crystal; symmetry; system; theory; remark; result
Sr6GeO8; Fm-3m, cubic; -; GGA-PBEsol; -; "modulus of rigidity (Hill average) 57.39 GPa; Hill Young's modulus EH 143.6 GPa; C11 182.7 GPa; C12 52.98 GPa"
BiRhBr6; C2; sheet, 1 layer; rVV10; -; EA 5.0 eV
ordered Ta0.25Nb0.75Zn; I4mm, tetragonal; -; SevenNet-0 (machine-learned potential); doubtful: it relaxed to a cell whose proportions differ from the given one's by over 8%; ΔEf 0.0 eV/atom
ordered In0.25Al0.75Sb; R3m, rhombohedral; (11-20)-oriented surface, 6.6 Å thin film; GGA-PBEsol; -; E_surf 0.6 J m⁻²
tetragonal bismuth chloride oxide; P4/nmm, tetragonal; -; rSCAN; -; hole conductivity effective mass (directional harmonic mean) 1.011 m_0
CaAlSiH; P3m1, trigonal; (11-20)-oriented surface, 4.1 Å thin film; HSE; -; calculated direct band gap 1.575 eV
LaRuGeSi2; I4mm, tetragonal; substitutional lutetium impurity at the lanthanum site (LuLa), substitution level 1/9; HSE; -; electronic DOS in a window of about ±0.4 eV centered on the Fermi energy 0.294 states/eV per atom
Ti2TaNbC4; I4/mmm, tetragonal; neutral carbon vacancy defect (VC) (next to 1 Nb, 1 Ta and 4 Ti), 32 atoms per supercell; HSE; -; electronic DOS in a window of about ±0.4 eV centered on the Fermi energy 0.254 states/eV per atom